Simulation summary

According to PBEsol, MgHf$_4$Co$_5$ (P4/mmm) has an electronic density of states near the Fermi level (within about 0.2 eV) of 0.961 states/eV per atom.
At the r²SCAN level, La$_2$GaAl$_4$Si (Amm2) (remark: doubtful) shows an electronic density of states near the Fermi level (within about 0.2 eV) of 0.276 states/eV per atom.
At the TPSS level, Mo2Cu3Ni3 (P-6m2) shows an electronic density of states near the Fermi level (within about 0.2 eV) of 1.294 states/eV per atom.
At the PBEsol level, L12 Ni$_3$Sn (Pm-3m) (+1% biaxial strain in the (001) plane, other dimensions held) (remark: doubtful: the average over energy may be far from the value at the Fermi level itself, and can even change the other way) shows an electronic density of states near the Fermi level (within about 0.2 eV) of 0.719 states/eV per atom.
According to vdW-DF3-opt1, ZrTi3Si3Ge (Pm) (+1.8% shear strain between [100] and [010]) has an electronic density of states near the Fermi level (within about 0.2 eV) of 0.391 states/eV per atom.
At the r²SCAN level, V2CrP6 (P6/mmm) shows an electronic density of states near the Fermi level (within about 0.2 eV) of 0.900 states/eV per atom.
According to PBEsol, Ti$_2$WSn (Cmcm) (+2.25% shear strain between [010] and [001]) has an electronic density of states near the Fermi level (within about 0.2 eV) of 0.410 states/eV per atom, a ΔE vs. the undeformed cell of 1.617 meV/atom and a τ$_{shear}$ of 1.327 GPa.
At the MS-B86bl level, RuIr$_3$ (Pm-3m) (on the lattice of FeIr3) shows an electronic density of states near the Fermi level (within about 0.2 eV) of 0.872 states/eV per atom.
At the HSE06 level, MnFe (P6mm) shows an electronic density of states near the Fermi level (within about 0.2 eV) of 0.393 states/eV per atom, a spin polarization ratio near the Fermi energy of -40.72 % and a maximum spin magnetic moment on a single atom of 3.946 μB.
According to MS2, NbOs$_3$ (Pm-3m) has an electronic density of states near the Fermi level (within about 0.2 eV) of 1.052 states/eV per atom and a ⟨v$_F$⟩ of 4.872 10⁵ m/s.
At the LDA level, CoNiInSb (Pmma) (+3% biaxial strain in the (100) plane, other dimensions held) shows an electronic density of states near the Fermi level (within about 0.2 eV) of 0.811 states/eV per atom, a spin polarization ratio near the Fermi energy of -39.99 %, a maximum spin magnetic moment on a single atom of 0.650 μB, a ΔE vs. the undeformed cell of 22.08 meV/atom and an avg. in-plane stress (+ = tension) of 6.874 GPa.
At the LDA level, ordered Zr$_{0.5}$Ti$_{0.5}$SeTe (P3m1) (at 4.5 GPa) shows an electronic density of states near the Fermi level (within about 0.2 eV) of 0.383 states/eV per atom.
According to r2SCAN-L, BaRu2GeP (I4mm) has an electronic density of states near the Fermi level (within about 0.2 eV) of 0.466 states/eV per atom.
According to BLYP, In4Bi (C2/m) has an electronic density of states near the Fermi level (within about 0.2 eV) of 0.472 states/eV per atom.
According to r²SCAN, SrCoCuZn (R3m) has an electronic density of states near the Fermi level (within about 0.2 eV) of 0.580 states/eV per atom, a ⟨v$_F$⟩ of 4.440 10⁵ m/s, a spin polarization ratio near the Fermi energy of -34.20 % and a maximum spin magnetic moment on a single atom of 1.762 μB.
At the HSE06 level, AgCo$_4$Ni$_3$ (P3m1) (-2.25% biaxial strain in the (0001) plane, other dimensions held) (remark: doubtful: the run may have ended in a false, metastable or unconverged electronic or spin state) shows an electronic density of states near the Fermi level (within about 0.2 eV) of 0.255 states/eV per atom, a spin polarization ratio near the Fermi energy of -19.25 % and a maximum spin magnetic moment on a single atom of 2.121 μB.
At the HSE06 level, delta-tungsten mononitride (P-6m2) (+2.25% shear strain between [0001] and [1-100]) shows an electronic density of states near the Fermi level (within about 0.2 eV) of 0.432 states/eV per atom, a ⟨v$_F$⟩ of 8.219 10⁵ m/s, a ΔE vs. the undeformed cell of 2.177 meV/atom and a τ$_{shear}$ of 3.191 GPa.
At the HSE06 level, K$_2$TiN$_2$ (P-3m1) shows an electronic density of states near the Fermi level (within about 0.2 eV) of 0.351 states/eV per atom.
At the LAK level, Hf3In2 (R-3m) shows an electronic density of states near the Fermi level (within about 0.2 eV) of 0.823 states/eV per atom.
At the OFR2 level, MnCuZn$_6$ (P4/mmm) (+1% biaxial strain in the (001) plane) shows an electronic density of states near the Fermi level (within about 0.2 eV) of 0.318 states/eV per atom, a spin polarization ratio near the Fermi energy of -22.94 % and a maximum spin magnetic moment on a single atom of 3.188 μB.
At the r²SCAN level, orthorhombic molybdenum monoboride (+1.6% uniaxial strain along [010]) (remark: doubtful: the k-mesh, or the interpolation on it, may be too coarse) shows an electronic density of states near the Fermi level (within about 0.2 eV) of 0.447 states/eV per atom and a ⟨v$_F$⟩ of 5.914 10⁵ m/s.
At the SG4 level, Sc$_4$Pt$_3$Zn (P4/mmm) (-1.6% biaxial strain in the (001) plane) shows an electronic density of states near the Fermi level (within about 0.2 eV) of 0.640 states/eV per atom and an avg. in-plane stress (+ = tension) of -3.142 GPa.
According to r2SCAN+rVV10, SrTi$_2$HfO$_6$ (P4/mmm) has an electronic density of states near the Fermi level (within about 0.2 eV) of 0.467 states/eV per atom.
At the PBEsol level, SrRu$_2$Pb$_2$ (I4/mmm) (on the lattice of SrRu2Ge2) shows an electronic density of states near the Fermi level (within about 0.2 eV) of 0.545 states/eV per atom.
According to r²SCAN, Ru5Mo3 (P4/mmm) (on the lattice of W5Mo3) has an electronic density of states near the Fermi level (within about 0.2 eV) of 0.920 states/eV per atom.
According to PBEsol, ordered TaGa$_{0.75}$Al$_{0.25}$ (Pmm2) (+1% uniaxial strain along [001]) has an electronic density of states near the Fermi level (within about 0.2 eV) of 0.240 states/eV per atom, a ΔE vs. the undeformed cell of 1.131 meV/atom and a uniaxial stress σ (positive in tension) of 2.167 GPa.
At the PBEsol level, Pd$_3$Ga (P6$_3$/mmc) (on the lattice of Pd3Al) shows an electronic density of states near the Fermi level (within about 0.2 eV) of 0.882 states/eV per atom.
At the r²SCAN level, Mo (Im-3m) (-2.4% uniaxial strain along [001]) shows an electronic density of states near the Fermi level (within about 0.2 eV) of 0.575 states/eV per atom, a ⟨v$_F$⟩ of 8.399 10⁵ m/s, a ΔE vs. the undeformed cell of 13.21 meV/atom and a uniaxial stress σ (positive in tension) of -10.94 GPa.
At the PBEsol level, AlBSb$_2$ (R3m) shows an electronic density of states near the Fermi level (within about 0.2 eV) of 0.059 states/eV per atom, an isotropic shear modulus μ (Hill approximation) of 38.50 GPa, a polycrystalline Young's modulus (Hill) of 97.15 GPa, a C11 of 117.3 GPa, a C12 of 35.63 GPa and a C13 of 37.27 GPa.
At the PBEsol level, YPd$_5$Al$_2$ (I4/mmm) (at 15 GPa) shows an electronic density of states near the Fermi level (within about 0.2 eV) of 0.238 states/eV per atom.
According to PBEsol, In$_5$PBi$_2$Sb$_2$ (I-4m2) has an electronic density of states near the Fermi level (within about 0.2 eV) of 0.068 states/eV per atom.
At the PBEsol level, Sr$_6$Al$_2$O (Fm-3m) (on the lattice of Sr6In2O) shows an electronic density of states near the Fermi level (within about 0.2 eV) of 1.246 states/eV per atom.